DFT results

compound, symmetry, case, method, remark, result, lab value
Ga2ZrO5, "Cmcm, no. 63", -, r2SCAN, -, ρ_calc 5.34 g/cm^3; energy relative to the most stable decomposition products 98 meV per atom; E_coh 5.81 eV atom⁻¹, -
Cs3Be2AsS2, C2/m, -, HSE06+D3, -, calculated smallest valence-to-conduction band separation at the same k-point 2.84 eV; calculated band gap with SOC 2.64 eV; ρ_calc 4.34 g/cm^3; energy relative to the most stable decomposition products 55 meV per atom, -
AgTiTaO5(001) surface, "C2/m, no. 12", -, r2SCAN, -, γ_surf 0.7 J/m², -
Ac3Te2Se2, "I213, no. 199", -, r²SCAN+rVV10, -, ρ_calc 8.07 g/cm^3; energy relative to the most stable decomposition products 46 meV per atom; E_coh 5.19 eV atom⁻¹; DOS at E_F 0.87 per eV per atom, -
EuCu11SiO4(PO4)3, "Cm, no. 8", -, r²SCANh, -, ΔH_f -1.5 eV atom⁻¹, -
Cs2Cu2ThS4, "Pnnm, no. 58", -, HSE06, -, E_form of the lowest-energy stoichiometric antisite pair 1.45 eV, -
ZrSnO3, R-3, -, HSE06, -, calculated band-gap energy 2.9 eV, -
La2Ni3, "Cmcm, no. 63", -, r2SCAN, -, ρ_calc 7.30 g/cm^3; energy relative to the most stable decomposition products 12 meV per atom; E_coh 4.62 eV atom⁻¹; DOS at E_F 0.80 per eV per atom, -
Th3Ni3Sb4(110) surface, "I-43d, no. 220", -, r2SCAN, "on (110), nearest to Ni", dissociative chemisorption energy of NH3 with fragments on neighbouring sites at the r²SCAN level -2.27 eV, -
Fe9Sn5, "P-6m2, no. 187", interstitial H atom (H_i), r2SCAN, in a cell of 14 atoms, binding energy of a single interstitial H atom -0.03 eV; change in cell volume induced by one extra hydrogen atom 2.0 Å^3, -
Zr3B4Bi2, P-6m2, (0001) surface, r2SCAN, -, electron work function 4.0 eV, -
Mg5Pt6Tl, P4/nmm, -, r2SCAN, -, ρ_calc 12.36 g/cm^3; energy relative to the most stable decomposition products 47 meV per atom; E_coh 4.47 eV atom⁻¹; DOS at E_F 0.26 per eV per atom, -
Ni2Al4Se, "R-3m, no. 166", -, r2SCAN, -, ρ_calc 4.35 g/cm^3; energy relative to the most stable decomposition products 122 meV per atom; E_coh 4.32 eV atom⁻¹; DOS at E_F 0.31 per eV per atom, -
NbFeSn, "Pnma, no. 62", -, r2SCAN, -, ΔH_f 0.0 eV atom⁻¹, -
Y3Ge2(0001) surface, "R-3, no. 148", -, PBEsol, -, γ_surf 1.0 J/m², -
TiCdAl2As4, "I-4, no. 82", -, r2SCAN, -, r2SCAN high-frequency relative permittivity 11.27, -
NaBaSb, "P-62m, no. 189", -, "the study of doping limits (r²SCAN, against HSE06's band edges)", -, p-type Fermi-level pinning energy above the valence-band maximum -0.45 eV; CBM energy minus n-type Fermi-level pinning energy -0.51 eV, -
Cs2MgZn2Te4, "Ibam, no. 72", -, r2SCAN, -, ρ_calc 4.72 g/cm^3; energy relative to the most stable decomposition products 5 meV per atom; E_coh 2.67 eV atom⁻¹, -
NiCr3Ru4(BO3)8, P-1, -, r2SCAN, -, incompressibility 214 GPa, -
Ge2(CN2)N2, "Pbca, no. 61", -, r2SCAN, -, ρ_calc 3.46 g/cm^3; energy relative to the most stable decomposition products 119 meV per atom; E_coh 4.90 eV atom⁻¹, -
Cu4SnS4, "Pnma, no. 62", -, HSE06, -, calculated smallest valence-to-conduction band separation at the same k-point 0.58 eV, band gap = 0.92 eV
Al5SbAs4, I-4, -, DD-RSH-CAM with spin-orbit coupling, -, "calculated smallest vertical gap relative to the band gap E_g, both from DD-RSH-CAM 0.50 eV", -
LaIrSe3, "Pnma, no. 62", -, r2SCAN, -, magnetization M 0.0 μ_B/atom, -
KTaW5S12, Pm, -, r²SCAN+rVV10, -, ρ_calc 5.84 g/cm^3; energy relative to the most stable decomposition products -6 meV per atom; E_coh 5.67 eV atom⁻¹, -